First-principles data

one Pt atom on free-standing monolayer 1T-PtSe2 with one Pt vacancy (at the transition state for passing through) was studied in r2SCAN+rVV10, where its height relative to the layer mid-plane (negative below) equals 2.88 Å, its Bader charge on the Pt atom equals -0.07 e, its site-projected moment of Pt (Hirshfeld scheme) equals 0.14 μB, its spin moment of the whole cell (N↑ − N↓) equals 0 μB, its d_min(Pt–Se) equals 2.32 Å and its distortion energy of the sheet equals 0.25 eV.
one Ag atom on free-standing monolayer 1H-WSe2 with one W vacancy (where it lands from below) was studied in r2SCAN+rVV10 (remark: this method missed its lab check), where its height relative to the layer mid-plane (negative below) equals -0.14 Å.
Within r2SCAN+rVV10, one In atom on a free-standing trigonal-prismatic (1H) MoS₂ monolayer missing one S atom from its upper face (at its adsorption site for approach from above) (remark: this method missed its lab check) is found to have a height relative to the layer mid-plane (negative below) of 2.88 Å.
single Cs atom on free-standing monolayer 1H-WSe₂ with a single W vacancy (at its adsorption site for approach from above) was studied in r2SCAN+rVV10 (remark: this method missed its lab check), where its height relative to the layer mid-plane (negative below) equals 4.46 Å.
K single atom on free-standing 1L 1T-PtSe₂ with one V_Pt (at the top of the penetration barrier) was studied in r2SCAN+rVV10 (remark: the highest hop lies on one face, not in the crossing), where its height relative to the layer mid-plane (negative below) equals -2.67 Å, its Bader charge on the K atom equals 0.87 e, its site-projected moment of K (Hirshfeld scheme) equals 0.01 μB, its spin moment of the whole cell (N↑ − N↓) equals 1 μB, its d_min(K–Se) equals 3.38 Å and its d_min(K–Pt) equals 3.40 Å.
Within rev-vdW-DF2, one Li atom on a free-standing trigonal-prismatic (1H) NbS₂ monolayer missing one S atom from its upper face (initial adsorption site, atom arriving from below) (remark: the same calculation in r2SCAN+rVV10 missed its lab check) is found to have a height relative to the layer mid-plane (negative below) of -2.78 Å.
Within r2SCAN+rVV10, one Ir atom on free-standing monolayer 1H-MoS₂ with one S vacancy in the top face, under 4% biaxial tensile strain (at the top of the penetration barrier) is found to have a height relative to the layer mid-plane (negative below) of -1.23 Å, a Bader charge on the Ir atom of -0.07 e, a site-projected moment of Ir (Hirshfeld scheme) of 0.17 μB, a spin moment of the whole cell (N↑ − N↓) of 1 μB, a d_min(Ir–S) of 2.15 Å and a d_min(Ir–Mo) of 2.52 Å.
Within r2SCAN+rVV10, one Cu atom on suspended single-layer 1H-WS₂ with one O substituting for S on the upper side (at the top of the penetration barrier) is found to have a height relative to the layer mid-plane (negative below) of -0.09 Å, a Bader charge on the Cu atom of 0.25 e, a site-projected moment of Cu (Hirshfeld scheme) of 0.06 μB, a spin moment of the whole cell (N↑ − N↓) of 1 μB, a d_min(Cu–S) of 2.19 Å and a d_min(Cu–W) of 2.34 Å.